Calculations on tetragonal RuTa2 (110) [#123] (6.7 Å thick) with r²SCAN yield a mean distance to the nearest neighbour of 2.692 Å, a distance between the film's outermost nuclei of 4.632 Å and a shortest distance between two atoms of 2.580 Å.
With DFT-LDA, we obtain for the neutral W vacancy (VW) (next to 2 Mo and 6 W) in cubic ordered W0.875Mo0.125 [#229] (32-atom host supercell, Mo-rich regime) (remark: doubtful: it includes the strain energy of another functional's geometry) a formation energy of 3.77 eV.
With GGA-PBEsol, we obtain for tetragonal Ni2RhFe (100) [#139] (5.3 Å thick) a density of states within about 0.2 eV of the Fermi level of 1.296 states/eV per atom, a spin polarisation near the Fermi level of -29.99 % and a largest spin moment on one atom of 3.135 μB.
Calculations on the (010) surface of In5P2As2Sb [Cm] (4.3 Å film) with MACE-MPA-0 (machine-learned potential) yield a surface energy of 0.40 J/m².
With HSE, we obtain for the neutral Si vacancy (VSi) (next to 3 Ge and 1 Si) in monoclinic Sn3Ge5Si4 [#8] (periodic cell with 36 atoms) a theoretical gap between filled and empty levels of 0.000 eV.
With r²SCAN, we obtain for monoclinic Au9Ag3Pd2Mg2 [#5] (remark: doubtful: the k-mesh, or the interpolation on it, may be too coarse) a mean distance to the nearest neighbour of 2.832 Å, a lattice constant a of 5.693 Å, a lattice constant b of 16.81 Å and a lattice constant c of 5.700 Å.
With HSE, we obtain for monoclinic Ga10Cu3FeBa2 [#8] a theoretical band gap of 0.00 eV.
With HSE, we obtain for the neutral Ge vacancy (VGe) (site 2 of 4) in monoclinic Pd3RhGe4 [#6] (periodic cell with 32 atoms) a density of states within about 0.4 eV of the Fermi level of 0.266 states/eV per atom.
With r²SCAN+rVV10, we obtain for hexagonal NiSrO3 (10-10) [#186] (13.9 Å thick) a surface energy of 0.90 J/m².
With GGA-PBEsol, we obtain for double perovskite InOsCa2O6 (remark: not the ground state) a theoretical gap between filled and empty levels of 0.068 eV.
Calculations on neutral interstitial O (O_i) in rhombohedral Al3In4P7 [#160] (42-atom cell, μi = μi(pure element)) with SevenNet-l3i5 (machine-learned potential) yield a formation energy of -2.19 eV.
With r²SCAN+D3(BJ)-ATM, we obtain for a substitutional Ta impurity at the Te site (TaTe) in a sheet of TeSe2 (1 out of 16) a theoretical widest gap near the Fermi level of 0.665 eV and a theoretical gap between filled and empty levels of 0.000 eV.
Calculations on monoclinic Cu2LaF6 (110) [#12] (11.1 Å thick) with PET-OMat-S (machine-learned potential) yield a surface energy of 0.28 J/m².
With r²SCAN, we obtain for a substitutional Ge impurity at the C site (GeC) (next to 3 Si and 1 Ti) in trigonal Ti2NbSiC4 [#156] (1 out of 16) a substitution energy of 1.59 eV.
Calculations on cubic Cu5O8 [#216] with r²SCAN (remark: doubtful) yield a bulk modulus of 133 GPa.
Calculations on hexagonal InCa3N3 (0001) [#176] (10.0 Å thick) with HISS+SOC yield an electron affinity of 2.54 eV.
With MACE-MPA-0 (machine-learned potential), we obtain for a neutral N interstitial in Mg2TiSn [P4/mmm] (32-atom cell, from the pure elements) a formation energy of -2.47 eV.
Calculations on the (11-20) surface of AuGaS2 [R-3m] (3.6 Å film) with optPBE-vdW yield an ionization energy of 6.35 eV.
Calculations on neutral Ta on the Cu site (TaCu) in cubic CuTa3 [#223] (periodic cell with 32 atoms) with r²SCAN yield a density of states within about 0.4 eV of the Fermi level of 0.950 states/eV per atom.
Calculations on orthorhombic Mo3Ti2Si3 [#72] with DFT-LDA yield a theoretical band gap of 0.00 eV.
With GGA-PBEsol, we obtain for hexagonal Mn5Si (10-10) [#189] (11.0 Å thick) (remark: doubtful) a mean distance to the nearest neighbour of 2.370 Å, a distance between the film's outermost nuclei of 9.907 Å and a shortest distance between two atoms of 2.275 Å.
With HSE, we obtain for the neutral N vacancy (VN) (site 2 of 3) in rhombohedral AlGa6N3P4 [#160] (56-atom cell, μi = μi(pure element)) (remark: doubtful: it includes the strain energy of another functional's geometry) a formation energy of 2.48 eV.
Calculations on the (11-20) surface of Ba2MgAu [R3m] (19.0 Å film) with r²SCAN yield a density of states within about 0.2 eV of the Fermi level of 0.912 states/eV per atom.
With HSE, we obtain for trigonal MnBaP2Se8 (10-10) [#147] (5.3 Å thick) a theoretical band gap of 0.00 eV.